Computed values

- Hf5MoN6 [C2/m]: DFT-PBEsol formation energy -1.63 eV atom⁻¹
- B4 Hf1 Ti1 [P6/mmm]: DFT-r2SCAN compression modulus 257 GPa